With r2SCAN+SOC, we obtain for Sc₂AuGa₃ (No. 156) a formation energy of -0.8 eV per atom. Calculations on CeZrPd₂Sb₂ (No. 164) with DFT (r2SCAN) (remark: not the ground state; doubtful) yield a formation energy of -0.9 eV per atom. Calculations on ordered Mg₀.₂₅Cd₀.₇₅S (No. 12) with hybrid DFT (HSE06) yield a formation energy of -0.9 eV per atom. With DFT-PBEsol, we obtain for RbIF (I4/mmm) a formation energy of -1.9 eV per atom. Calculations on ordered Hf₀.₂₅Ti₀.₇₅N (No. 139) with DFT (LDA) (remark: doubtful: it includes the strain energy of another functional's geometry) yield a formation energy of -2.1 eV per atom. Calculations on NaAgIn2S2Te2 (C2) with DFT-PBEsol yield a formation energy of -0.5 eV per atom. Calculations on Al₂S₂Te (No. 109) with r2SCAN+D4 yield a formation energy of -1.1 eV per atom. Calculations on tetragonal dichromium boride with rMS-RPBEl yield a formation energy of -0.3 eV per atom. With hybrid DFT (HSE06), we obtain for HfReSn₂S₈ (No. 12) a formation energy of -0.6 eV per atom. With MS1, we obtain for Pb₃SSe₂ (No. 12) (remark: doubtful: it includes the strain energy of another functional's geometry) a formation energy of -0.5 eV per atom. Calculations on TiAlC₂ (No. 123) with RPA@r2SCAN (remark: doubtful: it includes the strain energy of another functional's geometry) yield a formation energy of -0.1 eV per atom. With rev-vdW-DF2, we obtain for ordered InAs₀.₄Sb₀.₆ (No. 44) (remark: doubtful: it includes the strain energy of another functional's geometry) a formation energy of -0.1 eV per atom. With r2SCAN+rVV10, we obtain for SnHgSeTe (No. 187) a formation energy of -0.1 eV per atom. With SevenNet-0+D3(BJ) (machine-learned potential), we obtain for Li₆PO₅Cl (No. 216) a formation energy of -2.3 eV per atom. Calculations on NaBaSeF (No. 129) with DFT (r2SCAN) yield a formation energy of -2.6 eV per atom. With PET-MAD-S 1.6 (machine-learned potential), we obtain for MgCd₂Se₃ (No. 186) a formation energy of -1.0 eV per atom. With r2SCAN+rVV10, we obtain for TaTiCN (No. 44) (remark: doubtful: it includes the strain energy of another functional's geometry) a formation energy of -0.9 eV per atom. Calculations on AgHg₂GaSe₄ (No. 121) with DFT (LDA) yield a formation energy of -0.3 eV per atom. Calculations on AuInPd (No. 166) with hybrid DFT (HSE06) yield a formation energy of -0.3 eV per atom. With DFT-PBEsol, we obtain for GaY₂Ag (No. 225) a formation energy of -0.5 eV per atom. Calculations on Pb₂Cd₂S₃Se (No. 166) with hybrid DFT (HSE06) yield a formation energy of -0.6 eV per atom. With BLYP, we obtain for Mg3AlGaS6 (R3m) a formation energy of -1.2 eV per atom. With r2SCAN+SOC, we obtain for Ta₃VPt₄ (No. 139) a formation energy of -0.7 eV per atom. Calculations on Hg₂GeTe₄ (No. 121) with PBEsol+D3(BJ) (remark: doubtful: it includes the strain energy of another functional's geometry) yield a formation energy of 0.1 eV per atom. With SevenNet-0 (machine-learned potential), we obtain for LuC₃O₆H₃ (No. 160) a formation energy of -1.5 eV per atom. With DFT-PBEsol, we obtain for ordered Sr₀.₈Ca₀.₂O (No. 87) a formation energy of -2.8 eV per atom. Calculations on TaOsP (No. 189) with hybrid DFT (HSE06) (remark: doubtful: it includes the strain energy of another functional's geometry) yield a formation energy of -0.7 eV per atom. Calculations on AlRhF₆ (No. 148) with rev-vdW-DF2 yield a formation energy of -2.5 eV per atom. Calculations on TaNb₅N₃ (No. 8) with PET-OMat-S (machine-learned potential) yield a formation energy of -0.9 eV per atom. Calculations on Al6BAs7 (R3m) with DFT-PBEsol yield a formation energy of -0.3 eV per atom. Calculations on Ta₂NbMn₃Co₃Ga₃ (No. 44) with DFT-PBEsol yield a formation energy of -0.3 eV per atom. With DFT-PBEsol, we obtain for MoNi2Al (P63/mmc) a formation energy of -0.2 eV per atom.